DFT results

Al₅GaMn₄ in C2/m; TASK; total magnetic moment per atom: 1.28 Bohr magnetons per atom